{"compound": "a regular O atom (as a self-trapping site) near the interface of amorphous HfO2 on amorphous InGaZn4O7", "system": "2.3 Å into the amorphous InGaZn4O7 from interface 2, at a site bonded to 1 Ga + 1 In + 1 Zn", "method": "HISS", "remark": "one site in one model; shallow levels aren't counted; a stable charge may be missing", "stable charge state across the a-InGaZn₄O₇ band gap [e]": 0.00}